Mg2SiO4 (space group Cmc21), Au substituting for Si, 1 in 10 by PBEsol (remark: doubtful: the cell isn't fully relaxed) => net spin moment of the cell 1 μB, largest spin moment on one atom 0.379 μB
Pt2ScSi2 (space group P4/nmm, #129), point defect Sb_{Si} (4-fold site), site fraction 1/16 by HSE06 => substitution energy 1.41 eV
monoclinic Bi2Rh(001) slab, 9.3-Å-thick slab by r²SCAN+D3(BJ)-ATM => work function 4.38 eV
AlB2-type yttrium disilicide, point defect Bi_{Si}, site fraction 1/16 by optB88-vdW (remark: doubtful: it includes the strain energy of another functional's geometry) => substitution energy 1.70 eV
In4Cu2Au, (100) surface slab, ~11 Å thick, indexed on the ordered crystal's axes, outermost In replaced by Cd by HSE06 => work function 3.88 eV
InMg7 (space group C2/m, #12), point defect Ag_{In}, site fraction 1/4 by r²SCAN+SOC => density of states within about 0.4 eV of the Fermi level 0.379 states/eV per atom
Ga2In2Se3Te (space group Pm, #6), point defect V_{Ga}^{0} (site 4 of 4), relative to the pure elements, supercell of 32 atoms by r²SCAN-L (remark: doubtful: it includes the strain energy of another functional's geometry) => formation energy 1.75 eV
AlSc3N2 (space group P6_3/mmc, #194), point defect C_{N}, site fraction 1/16 by PBEsol => density of states within about 0.4 eV of the Fermi level 0.394 states/eV per atom